First-principles data

## Al1 F6 Ga1 [R-3, rhombohedral]
PBEsol+D3(BJ) results
average volume per atom: 10.5 Å^3/atom

## B2 N1 P1 [P3m1, trigonal]
r2SCAN meta-GGA results
theoretical Eg: 0.46 eV